DFT results

Cs2KNaAu2As2 in Pm was studied in AM05 (remark: doubtful: it includes the strain energy of another functional's geometry), where its energy of mixing from K3NaAu2As2 and Cs3NaAu2As2 in the Pm structure equals 14.55 meV/atom.